formula	space group	method	remark	result
Ti3NbRu4	#47	r2SCAN meta-GGA	-	interband part of Im ε(ω) at a photon energy of 0.5 eV 46; interband part of Im ε(ω) at a photon energy of 0.75 eV 36; interband part of Im ε(ω) at a photon energy of 1 eV 24; interband part of Im ε(ω) at a photon energy of 1.25 eV 20; interband part of Im ε(ω) at a photon energy of 1.5 eV 21; interband part of Im ε(ω) at a photon energy of 2 eV 33
Sm3Ga	#221	r2SCAN meta-GGA	-	rigidity modulus 27.8 GPa; modulus of elasticity 70.2 GPa; Poisson's ratio σ 0.26; crystal density 7.92 g cm⁻³; hydrostatic bulk modulus 49.3 GPa; elastic anisotropy index Aᵁ 0.09
NbS2	R-3m	r²SCAN+rVV10	-	interband part of Im ε(ω) at a photon energy of 0.5 eV 2.1; interband part of Im ε(ω) at a photon energy of 0.75 eV 7.0; interband part of Im ε(ω) at a photon energy of 1 eV 11; interband part of Im ε(ω) at a photon energy of 1.25 eV 9.6; interband part of Im ε(ω) at a photon energy of 1.5 eV 9.1; interband part of Im ε(ω) at a photon energy of 2 eV 4.5
RbTlSnCl6	#163	r²SCAN+rVV10	-	calculated bandgap 2.92 eV
Y3Ni6Ga2	#229	r2SCAN meta-GGA	-	rigidity modulus 57.2 GPa; modulus of elasticity 147 GPa; Poisson's ratio σ 0.28; crystal density 7.27 g cm⁻³; hydrostatic bulk modulus 112 GPa; elastic anisotropy index Aᵁ 0.32
LuNi2Ge2	I4/mmm	r2SCAN meta-GGA	-	bulk modulus 135 GPa
Y2ScVO6	#146	r²SCAN+U	-	c-axis hole effective mass 16 m_0
Tm3Cu4Si4	Immm	r2SCAN meta-GGA	-	principal EFG component Vzz at the Cu site -2.05 ×10²¹ V/m²; (Vxx − Vyy)/Vzz at the Cu site 0.62; Cu NQCC (absolute value) 10.9 MHz; highest NQR transition frequency for Cu 5.80 MHz
MgZn2Ga	#123	r2SCAN meta-GGA	-	bulk modulus 68 GPa
MgAuAs	#216	r2SCAN meta-GGA	-	DOS(EF) (with SOC) 0.11 per eV per atom
YTi2Ni9	#123	r2SCAN meta-GGA	-	density of states at the Fermi level 0.40 per eV per atom
KSrBiCl6	#163	r²SCAN+rVV10	-	principal EFG component Vzz at the Cl site 8.62 ×10²¹ V/m²; (Vxx − Vyy)/Vzz at the Cl site 0.42; Cl NQCC (absolute value) 17.0 MHz; highest NQR transition frequency for Cl 8.76 MHz
PdIrTe3	#36	r2SCAN meta-GGA	metallic, and in good metals electrons carry most of the heat	Pugh's ratio B/G 2.85; longitudinal speed of sound 4.00 km/s; transverse speed of sound 1.96 km/s; mean sound velocity vm 2.20 km/s; ΘD 229 K; minimum lattice thermal conductivity 0.54 W m-1 K-1
Fe3Cu	Cmmm	r2SCAN meta-GGA	-	resistivity × MFP, worst axis 14.9 ×10⁻¹⁶ Ω m²; transport spin polarization 66 %
C7H8AuBrN2	P-1	r²SCAN+rVV10	-	rigidity modulus 6.6 GPa; modulus of elasticity 16.8 GPa; Poisson's ratio σ 0.27; crystal density 3.12 g cm⁻³; hydrostatic bulk modulus 12.0 GPa; elastic anisotropy index Aᵁ 2.6
Ti4MnFe	#123	r2SCAN meta-GGA	-	C_abs/V of a small sphere in water (400–700 nm) 9.6 μm²/μm³; C_abs/V of a small sphere in water (700–1350 nm) 3.8 μm²/μm³
Ba2InTaS6	#14	r²SCAN+rVV10	-	n(Ba 5p) per atom summed over filled states 6.0; centre of gravity of the occupied Ba 5p states with respect to the top of the valence band -11.65 eV; n(In 5s) per atom summed over filled states 0.9; centre of gravity of the occupied In 5s states with respect to the top of the valence band -6.78 eV; n(In 5p) per atom summed over filled states 1.6; n(Ta 5d) per atom summed over filled states 3.5
TaBe3	R-3m	r2SCAN meta-GGA	-	resistivity × MFP, worst axis 22.1 ×10⁻¹⁶ Ω m²
La8FeIn2	C2/m	r2SCAN meta-GGA	-	5d-projected local density of states at the Fermi level per eV per lanthanum atom 0.87; 4f-projected local density of states at the Fermi level per eV per lanthanum atom 0.11; 3d-projected local density of states at the Fermi level per eV per iron atom 0.57; 5s-projected local density of states at the Fermi level per eV per indium atom 0.015; 5p-projected local density of states at the Fermi level per eV per indium atom 0.24
Ca3Cu3Ag	C2/m	r2SCAN meta-GGA	-	E_f -0.13 eV/atom
Na3Ni2OsO6	#12	HSE06 hybrid DFT	-	calculated bandgap 2.48 eV
Ca3Cu4Si2	C2/m	r2SCAN meta-GGA	-	elastic stiffness C46 -9.7 GPa
Ba2MgZrS5	#36	r²SCAN with spin–orbit coupling	-	band gap Eg including spin-orbit coupling (r2SCAN) 1.41 eV
Fe6OF11	#38	r²SCAN+U	-	Fe–O nearest-neighbor distance 1.92 Å; Fe–F nearest-neighbor distance 1.98 Å